Simulation summary

Crystal, Space group, Case, experiment, Theory, Result
TaCoSi, F-43m, -, -, DFT (r2SCAN), density ρ 10.17 g/cm³; mean distance to the closest neighbouring atom 2.422 Å; lattice constant a 5.593 Å; minimum pair distance r_min around Co sites 2.422 Å
Ta4NbGa3, I4/mmm, -, -, DFT (r2SCAN), density ρ 12.69 g/cm³; mean distance to the closest neighbouring atom 2.797 Å; lattice constant a 3.956 Å; lattice constant c 17.16 Å; Ta-site bond length averaged over the 14 nearest neighbours 3.032 Å
Cu7Ag2, P-31m, -, -, DFT (r2SCAN), density ρ 9.486 g/cm³; mean distance to the closest neighbouring atom 2.541 Å; lattice constant a 4.578 Å; lattice constant c 6.371 Å; Cu-site bond length averaged over the 12 nearest neighbours 2.621 Å
Fe5SnAl4, P4/mmm, -, -, DFT (PBEsol), density ρ 6.921 g/cm³; mean distance to the closest neighbouring atom 2.496 Å; lattice constant a 2.909 Å; lattice constant c 14.35 Å; Sn-site bond length averaged over the 8 nearest neighbours 2.600 Å
HfTiNb2Si4, Pmmm, -, -, DFT (r2SCAN), density ρ 6.874 g/cm³; mean distance to the closest neighbouring atom 2.601 Å; lattice constant a 3.628 Å; b 4.620 Å; lattice constant c 7.559 Å; Nb-site bond length averaged over the 12 nearest neighbours 2.847 Å
ReNiSn, P-43m, -, -, DFT (r2SCAN), density ρ 11.99 g/cm³; mean distance to the closest neighbouring atom 2.522 Å; lattice constant a 5.862 Å
MnZn2, Pmn21, -, -, DFT (PBEsol), density ρ 7.807 g/cm³; mean distance to the closest neighbouring atom 2.590 Å; lattice constant a 3.719 Å; b 5.366 Å; lattice constant c 7.917 Å; Zn-site bond length averaged over the 12 nearest neighbours 2.653 Å
NbRuCoGa, F-43m, -, -, DFT (r2SCAN), density ρ 9.578 g/cm³; mean distance to the closest neighbouring atom 2.629 Å; lattice constant a 6.071 Å; Ga-site bond length averaged over the 8 nearest neighbours 2.629 Å
cubic perovskite BaFeO3, -, +2.4% uniaxial strain along [001], unstrained BaFeO3 (perovskite type): density = 6.303 g/cm³ (X-ray cell volume), DFT (r2SCAN), density ρ 6.484 g/cm³; mean distance to the closest neighbouring atom 2.130 Å; d_min(O–first shell) 1.956 Å; longest O–neighbour distance in the first coordination sphere 2.018 Å; avg. transverse strain εT -0.736 %
C6H6Al2F2O4, P-1, -, -, HSE06+D3, density ρ 1.849 g/cm³; mean distance to the closest neighbouring atom 1.203 Å; lattice constant a 4.937 Å; b 5.158 Å; lattice constant c 8.572 Å; Al-site bond length averaged over the 2 nearest neighbours 1.775 Å
Hg5SnSe4Te2, Pmm2, -, -, DFT (PBEsol), density ρ 9.275 g/cm³; mean distance to the closest neighbouring atom 2.866 Å; lattice constant a 3.698 Å; b 11.88 Å; lattice constant c 6.897 Å; Hg-site bond length averaged over the 6 nearest neighbours 2.947 Å
WAu5Pd2, Fmmm, -, -, DFT (PBEsol), density ρ 17.77 g/cm³; mean distance to the closest neighbouring atom 2.711 Å; lattice constant a 5.904 Å; b 7.956 Å; lattice constant c 10.99 Å; Au-site bond length averaged over the 12 nearest neighbours 2.842 Å
Na2YSbO4, P2/m, -, -, DFT (PBEsol), density ρ 4.793 g/cm³; mean distance to the closest neighbouring atom 2.339 Å; lattice constant a 5.861 Å; b 3.396 Å; lattice constant c 5.918 Å; lattice angle β of the conventional cell 109.4 °
AsOI, P-1, -, -, rVV10, density ρ 4.748 g/cm³; mean distance to the closest neighbouring atom 2.159 Å; lattice constant a 4.070 Å; b 6.269 Å; lattice constant c 6.648 Å; O-site bond length averaged over the 2 nearest neighbours 1.871 Å
WSSe, R3m, -, -, HSE06+D3, density ρ 8.556 g/cm³; mean distance to the closest neighbouring atom 2.435 Å
GaInBi2, Ama2, -, -, DFT (PBEsol), density ρ 7.227 g/cm³; mean distance to the closest neighbouring atom 2.778 Å; lattice constant a 9.303 Å; b 9.205 Å; lattice constant c 12.93 Å; In-site bond length averaged over the 4 nearest neighbours 2.890 Å